DFT results

## GaAlNAs in P222_1, neutral missing As atom, 32-atom supercell
HSE06 hybrid DFT results
density of states within about 0.4 eV of the Fermi level: 0.119 states/eV per atom

## Rh7Al in Fm-3m, neutral Rh vacancy (next to 2 Al and 10 Rh), 32-atom cell, Al-rich
mBEEF results
remark: doubtful: it includes the strain energy of another functional's geometry
defect formation energy: 1.75 eV

## Y5ScAsS5 in P1
r2SCAN meta-GGA results
mean distance from Y to its 6 nearest neighbours: 2.779 Å

## Nb2Te3 in P2_1/m, neutral missing Nb atom (8-fold site), Te-rich environment, 30 atoms per supercell
HSE06 hybrid DFT results
remark: doubtful: it includes the strain energy of another functional's geometry
defect formation energy: 0.02 eV

## CaTa2O6 (calcium metatantalate) in C2/m, (010) surface plane, 3.8 Å thick
r²SCAN+D3(BJ)-ATM results
ionization energy: 7.48 eV

## Ca5InSi2 in Fmmm, neutral Ca-on-In antisite defect, 32-atom supercell
HSE06 hybrid DFT results
density of states within about 0.4 eV of the Fermi level: 0.371 states/eV per atom

## Sr2Pt4NiSi3 in P-4m2, neutral missing Si atom (5-fold site), pure-element reservoirs, 30-atom supercell
GGA-PBEsol results
defect formation energy: 2.08 eV

## NbPtS4 in P-3m1, Br substituting for S (next to 3 Nb), 1 in 16
HSE06+D3(BJ) results
density of states within about 0.4 eV of the Fermi level: 0.253 states/eV per atom

## La2Rh3CuGa4 in P-4m2, substitutional Sn on the Ga site (site 2 of 3), substitution level 1/16
HSE06 hybrid DFT results
substitution energy: 0.16 eV

## KBiO3 in Pn-3, neutral K vacancy (3-fold site), 60-atom cell
SCAN+rVV10 results
net spin moment of the cell: 1 μB
largest spin moment on one atom: 0.044 μB

## Y2Ir3Zn in R-3m
HSE12s results
density of states within about 0.4 eV of the Fermi level: 0.520 states/eV per atom

## BaCuCrTe3 in P2_1/m, (010) surface plane, 6.3 Å thick
r2SCAN meta-GGA results
computed band gap: 0.00 eV

## MgCu9Sn2 in R-3m, substitutional Zn on the Cu site (site 1 of 3), 11.1% Zn-doped
HSE06 hybrid DFT results
density of states within about 0.4 eV of the Fermi level: 0.251 states/eV per atom

## Hf3Ti2Se9Te in P3m1, neutral Hf vacancy (site 1 of 3), 45-atom cell, from the pure elements
r²SCAN+D3(BJ) results
defect formation energy: 7.97 eV

## TaB2 (tantalum diboride) in I4_1/amd, (110) surface plane, 11.2 Å thick
HISS results
work function: 4.19 eV
experimental value: TaB2 (P6/mmm): work function = 4.09 eV (298 K)

## Co3PdNi3 in R3, neutral missing Pd atom, pure-element reservoirs, 28-atom supercell
r2SCAN meta-GGA results
defect formation energy: 1.64 eV

## Ag2CdSiS2Se2 in C2
evGW@r²SCAN results
computed widest gap near the Fermi level: 1.666 eV
computed gap between filled and empty levels: 1.666 eV

## 4Hc-tantalum diselenide in P6_3mc, substitutional Na on the Ta site (site 1 of 2), substitution level 1/12
rVV10 results
remark: doubtful: a label or description may not fit the structure that was computed
substitution energy: 1.54 eV

## Mg2NiS2O2 in Cmmm
r2SCAN meta-GGA results
density of states within about 0.4 eV of the Fermi level: 0.248 states/eV per atom
spin polarisation near the Fermi level: 29.33 %
largest spin moment on one atom: 1.072 μB

## Rb2AsP2 in Fmmm, neutral missing Rb atom (8-fold site), pure-element reservoirs, 50-atom supercell
MS-PBEl results
remark: doubtful: it includes the strain energy of another functional's geometry
defect formation energy: 1.58 eV

## RhIn2 in Fm-3m, (111) surface plane, 10.9 Å thick
r2SCAN meta-GGA results
computed band gap: 0.00 eV

## CaPtAl2 in R3m, substitutional Hf on the Ca site, substitution level 1/8
vdW-DF3-opt2 results
density of states within about 0.4 eV of the Fermi level: 0.435 states/eV per atom

## SrGa2S4 in I422
HSE06 hybrid DFT results
computed band gap: 3.89 eV
experimental value: SrGa2S4 (orthorhombic, Fddd): band gap = 4.4 eV

## Rb2NaHgF6 in Fm-3m, substitutional Ag on the Hg site, substitution level 1/4
r²SCAN+SOC results
remark: doubtful: it includes the strain energy of another functional's geometry
substitution energy: 0.20 eV

## CdO (cadmium oxide) in I4/mcm, (100) surface plane, 7.6 Å thick
r2SCAN meta-GGA results
surface energy: 0.63 J/m2
experimental value: CdO (Fm-3m): mean surface energy = 0.5 J/m² (rough surface enthalpy from heat of dissolution of powder, heat of solution calorimetry)

## AlB2-type yttrium diboride, substitutional Ta on the Y site, substitution level 1/8
HSE06 hybrid DFT results
density of states within about 0.4 eV of the Fermi level: 0.191 states/eV per atom

## FePtCuNi2 in Pm
GGA-PBEsol results
mean distance from Ni to its 12 nearest neighbours: 2.543 Å
mean distance from Cu to its 12 nearest neighbours: 2.558 Å

## Hf3Au5 in P4/mmm, (110) surface plane, 4.9 Å thick
DFT-LDA results
density of states within about 0.2 eV of the Fermi level: 0.864 states/eV per atom

## ordered Mn3Ge0.5Si0.5 in Pm-3
HISS results
computed band gap: 0.00 eV

## Au2Cu3 in R-3m, (0001) surface plane, 10.7 Å thick
HSE06 hybrid DFT results
remark: doubtful
work function: 4.51 eV

## LaAgGeTe3 in P2_1/m, neutral Te-on-Ge antisite defect, 24-atom supercell
DD-RSH-CAM results
computed widest gap near the Fermi level: 0.702 eV
computed gap between filled and empty levels: 0.702 eV

## Rb2UO4 (rubidium uranate) in I4/mmm, (100) surface plane, 6.5 Å thick
PET-OMat-S (machine-learned potential) results
surface energy: 0.52 J/m2